Within GGA-PBE, a neutral Si interstitial in ZrTiSi2 in Pmn2_1 (32-atom host supercell) is found to have a maximum host-atom displacement Δr_max of 0.322 Å. Within MACE-MPA-0+D3(BJ) (machine-learned potential), CdIn2Se3S in P1 is found to have a polycrystalline shear wave velocity of 1.683 km/s and a ΘD (elastic) of 184.7 K. Within rev-vdW-DF2, the (100) surface of WMo5 in C2/m (3.8 Å film) is found to have an electron work function of 4.43 eV. Within HSE06 hybrid DFT, the zincblende AlN (110) surface (15.5 Å slab) is found to have an electron affinity χ of 2.45 eV. Experimentally, AlN (wurtzite, P63mc) has an electron affinity of 1.9 eV (298 K).